DFT results

[r2SCAN+rVV10] Sn₀.₄₃Ga₀.₃₆In₀.₂₁O₁.₇₁₅ glass (remark: a learned potential made the glass; this method failed its lab check; its conductivities tend to be low): κAF(100 K) = 0.443 W/m·K, κAF(150 K) = 0.590 W/m·K, κAF(200 K) = 0.692 W/m·K, κAF(250 K) = 0.764 W/m·K, κAF(400 K) = 0.877 W/m·K, κAF(500 K) = 0.912 W/m·K
[r2SCAN+rVV10] amorphous Si70Zr21B9 oxynitride with 16% N (remark: a learned potential made the glass; this method failed its lab check; its conductivities tend to be low): κAF(100 K) = 0.384 W/m·K, κAF(150 K) = 0.534 W/m·K, κAF(200 K) = 0.639 W/m·K, κAF(250 K) = 0.717 W/m·K, κAF(400 K) = 0.857 W/m·K, κAF(500 K) = 0.909 W/m·K